At the r²SCAN+U level, Ti₂MnMgO₆ in R3 (remark: without scattering by spins) shows a lattice thermal conductivity along a at 300 K by the Boltzmann equation in r2SCAN+U of 8.57 W/(m K), a lattice thermal conductivity along b at 300 K by the Boltzmann equation in r2SCAN+U of 8.57 W/(m K), a lattice thermal conductivity along c at 300 K by the Boltzmann equation in r2SCAN+U of 7.62 W/(m K), a lattice thermal conductivity in its best direction at 300 K by the Boltzmann equation in r2SCAN+U of 8.57 W/(m K) and a mean lattice thermal conductivity with one isotope of each element at 300 K by the Boltzmann equation in r2SCAN+U of 8.28 W/(m K). According to r²SCAN+U, PtCu₂Y₂Ba₃O₁₀ in C2/m (remark: without scattering by spins) has a lattice thermal conductivity along a at 300 K by the Boltzmann equation in r2SCAN+U of 3.51 W/(m K), a lattice thermal conductivity along b at 300 K by the Boltzmann equation in r2SCAN+U of 3.99 W/(m K), a lattice thermal conductivity along c at 300 K by the Boltzmann equation in r2SCAN+U of 3.80 W/(m K), a lattice thermal conductivity in its best direction at 300 K by the Boltzmann equation in r2SCAN+U of 4.17 W/(m K) and a mean lattice thermal conductivity with one isotope of each element at 300 K by the Boltzmann equation in r2SCAN+U of 3.66 W/(m K). According to r²SCAN+U, PtCuLa₄Ba₂O₁₀ in Cmmm (remark: without scattering by spins) has a lattice thermal conductivity along a at 300 K by the Boltzmann equation in r2SCAN+U of 2.42 W/(m K), a lattice thermal conductivity along b at 300 K by the Boltzmann equation in r2SCAN+U of 2.35 W/(m K), a lattice thermal conductivity along c at 300 K by the Boltzmann equation in r2SCAN+U of 2.87 W/(m K), a lattice thermal conductivity in its best direction at 300 K by the Boltzmann equation in r2SCAN+U of 2.87 W/(m K) and a mean lattice thermal conductivity with one isotope of each element at 300 K by the Boltzmann equation in r2SCAN+U of 2.55 W/(m K). According to r²SCAN+U, Co₂CdBa₃O₆ in Pnma (remark: without scattering by spins) has a lattice thermal conductivity along a at 300 K by the Boltzmann equation in r2SCAN+U of 1.86 W/(m K), a lattice thermal conductivity along b at 300 K by the Boltzmann equation in r2SCAN+U of 1.90 W/(m K), a lattice thermal conductivity along c at 300 K by the Boltzmann equation in r2SCAN+U of 1.30 W/(m K), a lattice thermal conductivity in its best direction at 300 K by the Boltzmann equation in r2SCAN+U of 1.90 W/(m K) and a mean lattice thermal conductivity with one isotope of each element at 300 K by the Boltzmann equation in r2SCAN+U of 1.70 W/(m K). At the r²SCAN+U level, CuLa₃O₆ in P2/m shows a lattice thermal conductivity along a at 300 K by the Boltzmann equation in r2SCAN+U of 6.40 W/(m K), a lattice thermal conductivity along b at 300 K by the Boltzmann equation in r2SCAN+U of 6.22 W/(m K), a lattice thermal conductivity along c at 300 K by the Boltzmann equation in r2SCAN+U of 5.53 W/(m K), a lattice thermal conductivity in its best direction at 300 K by the Boltzmann equation in r2SCAN+U of 6.46 W/(m K), a free path beyond which half of the heat is carried at 300 K by the Boltzmann equation in r2SCAN+U of 33.8 nm and a mean lattice thermal conductivity with one isotope of each element at 300 K by the Boltzmann equation in r2SCAN+U of 6.00 W/(m K). According to r²SCAN+U, KNaNi2O4 in C2/m (remark: without scattering by spins) has a lattice thermal conductivity along a at 300 K by the Boltzmann equation in r2SCAN+U of 8.26 W/(m K), a lattice thermal conductivity along b at 300 K by the Boltzmann equation in r2SCAN+U of 23.13 W/(m K), a lattice thermal conductivity along c at 300 K by the Boltzmann equation in r2SCAN+U of 5.41 W/(m K), a lattice thermal conductivity in its best direction at 300 K by the Boltzmann equation in r2SCAN+U of 23.13 W/(m K) and a mean lattice thermal conductivity with one isotope of each element at 300 K by the Boltzmann equation in r2SCAN+U of 12.52 W/(m K). At the r²SCAN+U level, NiMgO₂ in I4₁/amd (remark: without scattering by spins) shows a lattice thermal conductivity along a at 300 K by the Boltzmann equation in r2SCAN+U of 37.54 W/(m K), a lattice thermal conductivity along b at 300 K by the Boltzmann equation in r2SCAN+U of 37.54 W/(m K), a lattice thermal conductivity along c at 300 K by the Boltzmann equation in r2SCAN+U of 35.75 W/(m K), a lattice thermal conductivity in its best direction at 300 K by the Boltzmann equation in r2SCAN+U of 37.54 W/(m K) and a mean lattice thermal conductivity with one isotope of each element at 300 K by the Boltzmann equation in r2SCAN+U of 38.00 W/(m K). According to r²SCAN+U, SrV₂O₁₀P₂ in Fdd2 (remark: without scattering by spins) has a lattice thermal conductivity along a at 300 K by the Boltzmann equation in r2SCAN+U of 3.86 W/(m K), a lattice thermal conductivity along b at 300 K by the Boltzmann equation in r2SCAN+U of 3.59 W/(m K), a lattice thermal conductivity along c at 300 K by the Boltzmann equation in r2SCAN+U of 5.51 W/(m K), a lattice thermal conductivity in its best direction at 300 K by the Boltzmann equation in r2SCAN+U of 5.51 W/(m K) and a mean lattice thermal conductivity with one isotope of each element at 300 K by the Boltzmann equation in r2SCAN+U of 4.33 W/(m K).